DFT results

Within DD-RSH-CAM with spin-orbit coupling, BaPbAl4O8 (space group P21) is found to have a calculated band gap of 6.35 eV. delafossite CuRhO$_2$ (space group R$\bar{3}$m) (temperature: 300) was studied in r2SCAN+U, where its lattice thermal conductivity in its best direction at 300 K by the Boltzmann equation in r2SCAN+U equals 75.49 W/(m K), its mean lattice thermal conductivity with one isotope of each element at 300 K by the Boltzmann equation in r2SCAN+U equals 75.08 W/(m K), its share of the heat-carrying phonons' scattering that is by four-phonon collisions at 300 K by the Boltzmann equation in r2SCAN+U equals 21.2 %, its free path beyond which half of the heat is carried at 300 K by the Boltzmann equation in r2SCAN+U equals 80.3 nm, its lattice thermal conductivity along a at 300 K by the Boltzmann equation in r2SCAN+U equals 75.49 W/(m K) and its lattice thermal conductivity along b at 300 K by the Boltzmann equation in r2SCAN+U equals 75.49 W/(m K). Within HSE06 hybrid DFT, Mg4HgZn3Te8 (space group P-4) is found to have a calculated band gap of 2.38 eV. SrCaNi2H6 (space group P4/nmm) was studied in r2SCAN meta-GGA, where its energy of formation equals -0.48 eV/atom. CuBe$_2$GaTe$_4$ (space group I$\bar{4}$2m) (temperature: 300) was studied in Boltzmann equation in PET-MAD, on a structure that the potential relaxed and DFT didn't, where its share of the lattice thermal conductivity that is tunnelling between modes at 300 K by the Boltzmann equation in a learned potential equals 0.40 %, its share of the heat-carrying phonons' scattering that is by four-phonon collisions at 300 K by the Boltzmann equation in a learned potential equals 12.0 %, its free path beyond which half of the heat is carried at 300 K by the Boltzmann equation in a learned potential equals 180.9 nm, its lattice thermal conductivity along a at 300 K by the Boltzmann equation in a learned potential equals 18.93 W/(m K), its lattice thermal conductivity along b at 300 K by the Boltzmann equation in a learned potential equals 18.93 W/(m K) and its lattice thermal conductivity along c at 300 K by the Boltzmann equation in a learned potential equals 15.94 W/(m K). Tl$_2$MgNiAl$_{14}$F$_{48}$ (space group R3m) was studied in r2SCAN meta-GGA, where its density equals 3.20 g/cm³, its energy above competing phases equals 14 meV/atom and its cohesive energy equals 5.24 eV/atom. CuAu$_4$Sn (space group R3) was studied in r2SCAN meta-GGA, where its density equals 15.40 g/cm³, its energy above competing phases equals 74 meV/atom, its cohesive energy equals 3.47 eV/atom and its states at Fermi level equals 0.28 per eV per atom. Within r2SCAN+rVV10, the (001) surface plane of Sc$_2$Ge$_2$O$_7$ (scandium digermanate) (space group P4$_3$2$_1$2) (remark: may be polar) is found to have a surface energy of 1.79 J/m2. Cu$_5$CdSn$_2$Te$_4$Se$_4$ (space group P$\bar{4}$2m) was studied in DFT (PBEsol), where its net moment equals 0.00 μB/atom. AgCd$_2$Te$_2$I (space group Cmc2$_1$) was studied in r2SCAN meta-GGA, where its volume equals 35.4 Å³/atom. La$_2$CuAlO$_6$ (space group R$\bar{3}$) was studied in r2SCAN+U with independent particles and r2SCAN+U's gap, where its spread of the onset of absorption between polarisations equals 0.07 eV, its electronic permittivity by independent particles equals 6.87 and its absorption coefficient at 589 nm equals 30.97 per μm. Cu$_2$Pt$_4$SiB$_2$S$_{10}$ (space group P222$_1$) was studied in HSE06 hybrid DFT, where its calculated band gap equals 1.65 eV. ordered HgAs$_{1.5}$P$_{0.5}$ (space group C2) was studied in r2SCAN meta-GGA, where its volume equals 25.4 Å³/atom. Within r2SCAN meta-GGA, Mg$_3$MoO$_6$ (space group R$\bar{3}$) is found to have a shear modulus of 72 GPa and a Young's modulus of 185 GPa. The (110) surface of Ta2VRe2 (space group I4mm) was studied in r2SCAN meta-GGA, where its work function equals 4.76 eV. Within r2SCAN meta-GGA, Bi$_2$Te (space group P$\bar{3}$m1) is found to have an energy of formation of 0.01 eV/atom.